DFT results

r²SCAN predicts that a Zn atom (bonded to 4 O at 1.89 to 2.11 Å) in a-InGaZnO (In:Ga:Zn = 1:3:2) (quenched structure 8, no defects) (remark: such values missed their lab check; a learned potential made the glass) has a ⁶⁷Zn quadrupolar coupling constant C_Q of -22.7 MHz and an asymmetry ηQ of the quadrupole coupling tensor of 0.84.
r²SCAN gives a Zn atom (bonded to 4 O; 3.96 Å from the defect) at interstitial H (charge +1; as a hydroxyl; nearest metals Zn at 2.3 Å, Zn at 2.4 Å, Zn at 2.5 Å, Zn at 2.5 Å and Zn at 2.8 Å) in amorphous In-Zn mixed oxide with a molar In-to-Zn ratio of 1:5 (remark: such values missed their lab check; a learned potential made the glass) a ⁶⁷Zn quadrupolar coupling constant C_Q of 23.0 MHz and an asymmetry ηQ of the quadrupole coupling tensor of 0.14.
r²SCAN predicts that a Zn atom (bonded to 4 O; 3.61 Å from the defect) at interstitial H (charge -1; as H on metal; nearest metals Zn at 1.6 Å, Zn at 1.6 Å, In at 2.9 Å, In at 2.9 Å and In at 3.2 Å) in amorphous In-Zn mixed oxide with a molar In-to-Zn ratio of 1:1 (remark: such values missed their lab check; a learned potential made the glass; usually not the lowest form at this charge; includes a lasting rearrangement of the glass; the sign means little, as η is near 1) has a ⁶⁷Zn quadrupolar coupling constant C_Q of -22.2 MHz and an asymmetry ηQ of the quadrupole coupling tensor of 0.97.
r²SCAN gives a Zn atom (bonded to 4 O; 3.18 Å from the defect) at an O vacancy with one H 2.8 Å away (charge -1; as H on metal; the missing O was bonded to 1 Ga and 2 Zn; the metals nearest to the vacant site are Zn at 1.5 Å, Ga at 1.6 Å, Zn at 1.9 Å, Zn at 3.2 Å and Zn at 3.5 Å) in amorphous Ga-Zn mixed oxide with a molar Ga-to-Zn ratio of 1:5 (remark: such values missed their lab check; a learned potential made the glass; metals trap two of the electrons, and in HSE06 such forms are almost never as stable as charge +1) a ⁶⁷Zn quadrupolar coupling constant C_Q of -19.2 MHz and an asymmetry ηQ of the quadrupole coupling tensor of 0.83.
r²SCAN gives a Zn atom (bonded to 4 O; to 3 O without the defect; 2.52 Å from the defect) at interstitial H (charge +1; as a hydroxyl; nearest metals Zn at 2.3 Å, Zn at 2.5 Å, Ga at 2.7 Å, Ga at 3.0 Å and In at 3.0 Å) in a-InGaZnO4 (cooling rate 270 K/ps) (remark: such values missed their lab check; a learned potential made the glass) a ⁶⁷Zn quadrupolar coupling constant C_Q of 17.6 MHz and an asymmetry ηQ of the quadrupole coupling tensor of 0.15.
HSE06 on r2SCAN geometries gives a Zn atom (with a share of the trapped electrons; neighbours O at 1.98, 2.00 and 2.00 Å; nearest metal Zn at 2.58 Å; 1.64 Å from the defect) at an O vacancy (charge 0; the missing O was bonded to 4 Zn; nearest metals Zn at 1.6 Å, Zn at 1.6 Å, Zn at 1.7 Å, Zn at 2.1 Å and Ga at 3.5 Å) in amorphous In-Ga-Zn oxide (In:Ga:Zn = 5:1:6) (remark: such values missed their lab check; a learned potential made the glass; the sign means little, as η is near 1) a ⁶⁷Zn quadrupolar coupling constant C_Q of -13.2 MHz and an asymmetry ηQ of the quadrupole coupling tensor of 0.99.
HSE06 on r2SCAN geometries gives a Zn atom (bonded to 4 O; 3.54 Å from the defect) at interstitial H (charge +1; as a hydroxyl; nearest metals Ga at 2.5 Å, Zn at 2.6 Å, Ga at 3.2 Å, Zn at 3.3 Å and Ga at 3.3 Å) in amorphous Ga-Zn mixed oxide with a molar Ga-to-Zn ratio of 2:1 (remark: such values missed their lab check; a learned potential made the glass; includes a lasting rearrangement of the glass) a ⁶⁷Zn quadrupolar coupling constant C_Q of 47.3 MHz.
r²SCAN predicts that a Zn atom (bonded to 4 O at 1.89 to 2.09 Å) in amorphous In-Zn mixed oxide with a molar In-to-Zn ratio of 1:3 (quenched structure 7, no defects) (remark: such values missed their lab check; a learned potential made the glass) has a ⁶⁷Zn quadrupolar coupling constant C_Q of 24.9 MHz and an asymmetry ηQ of the quadrupole coupling tensor of 0.66.